amorphous HfO2 with 6.7 OH per 100 Å² of surface, H2O adsorbed on a full inhibitor layer of 1-octanethiol (bound by OctSH + OH* → C8H17S* + H2O; 4.2 per nm²), lateral cell area 1.19 nm², under 10 Pa of gas by transition-state theory on r²SCAN+rVV10 (remark: this method missed its lab check on layers' densities and losses; one patch of a glass that a learned potential made) -> log10 of the equilibrium fractional coverage by the intact molecule at 250 °C, ignoring reactions -1.9
bare TiN(100), bis(1-dimethylamino-2-propoxo)copper adsorbed, 1.78 nm² cell, gas at 10 Pa by transition-state theory on rev-vdW-DF2//r²SCAN+rVV10 (remark: not checked against measurements; the adsorbed molecule has a nearly broken bond) -> log10 of the equilibrium fractional coverage by the intact molecule at 250 °C, ignoring reactions 0.0
pristine W(110), W(CO)6 adsorbed on a full inhibitor layer of butanethiol (bound by BuSH → C4H9S* + ½ H2; 6.1 per nm²), lateral cell area 1.48 nm², under 10 Pa of gas by transition-state theory on rev-vdW-DF2//r²SCAN+rVV10 (remark: not checked against measurements; with estimated vibrations) -> log10 of the equilibrium fractional coverage by the intact molecule at 250 °C, ignoring reactions -10.8
pristine Ru(0001), H2O adsorbed on a full inhibitor layer of methanesulfonic acid (bound by MeSO3H → CH3SO3* + ½ H2; 5.7 per nm²), lateral cell area 1.57 nm², under 10 Pa of gas by transition-state theory on optB88-vdW//r²SCAN+rVV10 (remark: r2SCAN+rVV10 missed its lab check on layers' densities and losses; the reference surface relaxed to a lower form) -> log10 of the equilibrium fractional coverage by the intact molecule at 250 °C, ignoring reactions -6.1
dried amorphous SiO2, with strained, exposed Si and 1.4 free OH per nm², tricarbonyl(trimethylenemethane)ruthenium adsorbed on a full inhibitor layer of (dimethylamino)trimethylsilane (bound by SiMe3(NMe2) → SiC3H9* + C2H6N*; 0.7 per nm²), 1.45 nm² cell, gas at 10 Pa by transition-state theory on rev-vdW-DF2//r²SCAN+rVV10 (remark: not checked against measurements; one patch of a glass that a learned potential made; the slab has a lower form; with estimated vibrations) -> log10 of the equilibrium fractional coverage by the intact molecule at 250 °C, ignoring reactions -8.8